Calculated properties

When the reaction H2S → SH* + H* (dissociative adsorption) on adsorbate-free Ge(100) reconstructed p(2×2) with buckled dimers (slab model with a 1.28 nm² lateral cell) is calculated with rev-vdW-DF2//r2SCAN+rVV10 (remark: r2SCAN+rVV10 missed its lab check on barriers), the E_a from the adsorbed state is 0.23 eV, the transition-state energy relative to the separated reactants is -0.43 eV and the activation energy of the reverse reaction is 0.78 eV.
We ran r2SCAN+rVV10 on the reaction In(CH3)3(g) → In(CH3)2* + CH3* (dissociative adsorption; In(CH3)2 goes to the As atom and CH3 to the In atom) at a threefold atom at the trench's edge and the dimer atom that it bears (bare In and bare As) on clean InAs(001)-β2(2×4) (2.96 nm² cell) (remark: this method missed its lab check on barriers; no saddle was found; the barrier from the intact adsorbed state is unknown) and found that its barrier height with respect to the start of the path is 0.00 eV.
When the etch step (*Ge)(*GeH)(*Si)Si(OH) + HF(g) + HF(g) → (*Ge)(*GeH)(*Si)SiF + HF(g) + H2O(g) (HF replacing OH, with a second HF as the proton's relay) on Si0.5Ge0.5(100) with an Si-OH and an Ge-H end to every dimer, on alternate sides of the row (one Si at the site coordinated before the step to O at 1.66 Å, Si at 2.37 Å and Ge at 2.39 and 2.46 Å, 1.22 nm² simulation cell) is calculated with ωB97M-V//r2SCAN+rVV10 (remark: r2SCAN+rVV10 missed its lab check on barriers; one random arrangement of the alloy), the E_a from the adsorbed state is 0.75 eV, the transition-state energy relative to the separated reactants is -0.30 eV, the E_a,rev (from the adsorbed products) is 0.94 eV and the max_(i<j) (E_j − E_i) along the reaction path, including desorption is 0.84 eV.
When the reaction GeH2(g) + Cl* → GeH2Cl* (insertion in a surface bond) at a surface Si atom on Cl-covered Si(111) (1.15 nm² cell) is calculated with rev-vdW-DF2//r2SCAN+rVV10 (remark: not checked against measurements; the saddle covers only part of the step; the saddle may be that of another motion), the activation energy E_a measured from the adsorbed state is 0.18 eV, the transition-state energy relative to the separated reactants is -0.15 eV, the activation barrier for the reverse reaction is 1.47 eV and the effective barrier (largest climb from any state to a later one along the reaction path) is 0.18 eV.